First-principles data

| Compound | Space group | System | Functional | Remark | Result |
|---|---|---|---|---|---|
| LaBi2O4Br | P4/mmm | -1.6% uniaxial strain along [100] | r2SCAN | - | lowest Γ-point phonon frequency excluding acoustic modes (imaginary reported as negative) 52.46 cm⁻¹; average high-frequency dielectric constant 5.451; static refractive index n(0) averaged over directions 2.335 |
| orthorhombic Li₂Na₂Cs₄TeSe₃ | Fmm2 | - | PBEsol | - | average high-frequency dielectric constant 4.436; static refractive index n(0) averaged over directions 2.106 |
| tetragonal Hg₄PbSe₂Te₃ | I-4m2 | - | HISS | - | calculated smallest valence-to-conduction band gap at the same k-point 0.719 eV; reciprocal of the direction-averaged inverse hole effective mass 0.177 m_e |
| tetragonal SnCuMg₂ | P4/mmm | cell parameters taken from Mg₂AuSn | r2SCAN | doubtful | ⟨v_F⟩ 10.42 10⁵ m/s |
| orthorhombic Al₂In₂PAs₃ | Pmm2 | - | HSE06 | - | calculated VBM–CBM gap 1.68 eV |
| monoclinic GaInPSb | P2₁/m | cell parameters taken from InAlPSb | HSE06 | - | average DOS within approximately ±0.2 eV of the Fermi level 0.254 states/eV per atom |
| tetragonal GaAg₂YS₄ | I-4 | cell parameters taken from ScAg₂GaS₄ | HSE12s | - | lowest Γ-point phonon frequency excluding acoustic modes (imaginary reported as negative) 24.86 cm⁻¹ |
| tetragonal RuTi₂ScN | I4/mcm | - | PBEsol+DMFT | - | largest persistent d-electron local moment in the paramagnet 0.155 μ_B; max. instantaneous d moment 1.555 μ_B; effective mass enhancement 1.174 |
| tetragonal BiSr₂Br₂ | I4/mmm | - | GAM | - | volume per atom 39.5 Å3/atom |
| orthorhombic Mg₂Ca₂AsSe₂Cl | Imm2 | - | PBEsol | - | polycrystalline P-wave velocity 4.944 km/s; polycrystalline shear wave velocity 2.894 km/s; Debye temperature derived from elastic moduli 336.1 K |
| triclinic LaSeO₃F | P-1 | - | GW (G0W0@r²SCAN) | - | calculated VBM–CBM gap 7.04 eV |
| tetragonal AlCa₂N₄ | I4/mmm | - | PBEsol | - | formation energy per atom -0.09 eV atom⁻¹ |